Calculated properties

Formula & Symmetry & System & Functional & Density of states within about 0.4 eV of the Fermi level [states/eV per atom] \\
\hline
Ge$_5$S$_4$Se$_6$ & P3m1 & - & r2SCAN+D3(BJ) & 0.133 \\
Al$_3$AsSb$_2$ & Cmcm & uniaxial strain ε = +2.4% along [001] & mBEEF & 0.338 \\